Simulation summary

Q: What does r²SCAN give for NiGaCr₄Se₈ (F-43m, no. 216)?
A: The band center ε_3d − E_VBM of occupied Cr states is -2.52 eV, the n(Se 4p) per atom summed over filled states is 4.6 and the band center ε_4p − E_VBM of occupied Se states is -3.49 eV.

Q: What does r²SCAN give for Y₄Cu₃Ag (Pmmm, no. 47) (remark: metallic, and in good metals electrons carry most of the heat)?
A: The Pugh ratio (K/G) is 2.12, the P-wave velocity V_P is 4.38 km/s, the v_t is 2.36 km/s, the mean acoustic wave velocity is 2.63 km/s, the Debye temperature T_D is 281 K and the κ_min is 0.65 W/m-K.

Q: What does r²SCAN give for Ca₃InO (Pm-3m, no. 221)?
A: The magnetic moment on the indium atom is 0.11 Bohr magnetons.

Q: What does r²SCAN give for Sc₄IrZn₃ (P4/mmm, no. 123)?
A: The minimum scandium–iridium bond distance d_min is 2.80 angstrom and the minimum scandium–zinc bond distance d_min is 2.86 angstrom.